CCSD(T)//ωB97X-D3(BJ) predicts that e + AsH(SiH$_3$) → SiH$_3$ + AsH+ + 2e (dissociative ionization, gas phase) (remark: not checked against measurements) has a thermochemical threshold energy at 0 K of 12.06 eV.